DFT results

compound	space group	system	functional	remark	result
LaIrZn	P31m	Ga substituting for Zn, 1 in 9	DFT-PBEsol	-	density of states within about 0.4 eV of the Fermi level 0.514 states/eV per atom
intermetallic FeMnAl2	#123	-	SCAN+rVV10	-	density of states within about 0.4 eV of the Fermi level 0.801 states/eV per atom; spin polarisation near the Fermi level -43.96 %; largest spin moment on one atom 3.079 μB
As8Te3	#12	-	DFT (LDA)	doubtful: the average over energy may be far from the value at the Fermi level itself, and can even change the other way	density of states within about 0.4 eV of the Fermi level 0.210 states/eV per atom
La2RhAu3Zn4	P-4m2	neutral Au vacancy (4-fold site), 30-atom cell	DFT-PBEsol	-	density of states within about 0.4 eV of the Fermi level 0.598 states/eV per atom